Formula  Symmetry  Case  Functional  Calculated minimum direct energy gap [eV]
AlBi₂O₆Sc  No. 123  at 8 GPa  PBEsol+U  0.970